r²SCAN+U predicts that BiCrO3 in Ima2 has a formation energy of -1.85 eV atom⁻¹.
DFT (r2SCAN) gives TiVFe$_{2}$Ru$_{4}$ in P4/mmm a formation energy of -0.30 eV atom⁻¹.
DFT (r2SCAN) gives NaTiHg in P2$_{1}$/m a formation energy of -0.12 eV atom⁻¹.
DFT (r2SCAN) predicts that Sc$_{3}$Ni$_{20}$P$_{6}$ in Fm$\bar{3}$m has a formation energy of -0.61 eV atom⁻¹.
DFT (r2SCAN) predicts that ZrCoPd$_{2}$ in P6$_{3}$/mcm has a formation energy of -0.54 eV atom⁻¹.
DFT (r2SCAN) predicts that RbSmGaH$_{7}$ in P2$_{1}$/c has a formation energy of -0.38 eV atom⁻¹.
DFT (r2SCAN) gives Lu$_{2}$Co$_{15}$Ru$_{2}$ in R$\bar{3}$m a formation energy of -0.07 eV atom⁻¹.
DFT (r2SCAN) predicts that Cs9(CN)2Cl7 in P31m has a formation energy of -1.68 eV atom⁻¹.
r²SCAN+rVV10 gives VAg$_{2}$As$_{2}$ in C2/m a formation energy of -0.21 eV atom⁻¹.
r²SCAN+rVV10 gives LuAl$_{3}$O$_{6}$ in C2/c a formation energy of -3.48 eV atom⁻¹.
rev-vdW-DF2 predicts that ClF·HF in P2$_{1}$/m has a formation energy of -0.99 eV atom⁻¹.
DFT (r2SCAN) predicts that LuMoO3 in P-1 has a formation energy of -2.78 eV atom⁻¹.